{"formula": "gas-phase EI fragmentation pathway Ir(NH2)3 + e⁻ → [Ir(NH2)2]⁺ + NH2 + 2e⁻", "xc": "CCSD(T)//ωB97X-D3(BJ)", "remark": "not checked against measurements; a ground state's spin is unsure", "thermochemical threshold energy at 0 K [eV]": 11.44}